First-principles data

C$_{8}$H$_{8}$OS$_{2}$ (#2) was studied in HSE06+D3(BJ) (remark: doubtful: the cell isn't fully relaxed), where its theoretical smallest direct gap equals 2.843 eV and its hole mass (harmonic mean over directions) equals 4.679 m_e.
BiCaBaBr (#166) was studied in DFT-PBEsol (remark: without LO-TO splitting), where its highest zone-center phonon frequency equals 169 cm⁻¹.